Within r2SCAN+rVV10//rev-vdW-DF2, the reaction Ir(MeCp)(chd)* → Ir(MeCp)* + chd* on Ir(211) precovered with 7.7 O per nm² (1.82 nm² cell, chd: 1,3-cyclohexadiene) (remark: the same calculation in rev-vdW-DF2 missed its lab check on clean surfaces' barriers; an adsorbate's ring lies on the surface, and has nearly left its metal; an adsorbed state may be short-lived; the barrier may be far too high, as the path may not begin at the reactant's lowest pose; DFT didn't follow the whole path) is found to have a forward barrier E_a,fwd, referenced to the adsorbed reactant of 1.24 eV.